LDA run on ordered Al0.75Ga0.25Sb0.5As0.5 (#35), +3.6% biaxial strain parallel to (001) (remark: doubtful: the gap is so narrow that the bands may be inverted) finished: me* = 0.11 m₀
PBEsol run on W2NbCrN4 (#156), -1% biaxial strain parallel to (0001) finished: density of electronic states g(E) within roughly 0.4 eV on either side of the Fermi level = 0.459 states/eV per atom, energy relative to the unstrained structure = 4.647 meV per atom, mean in-plane stress σ∥ (positive = tensile) = -7.923 GPa